Simulation summary

Calculations on Zr₂CrWTa₄C₈ in P-1, triclinic with HSEsol (remark: doubtful: it includes the strain energy of another functional's geometry) yield an alloy formation enthalpy from the C2/m parent compounds ZrCrTa₂C₄ and ZrWTa₂C₄ of -6.095 meV atom⁻¹.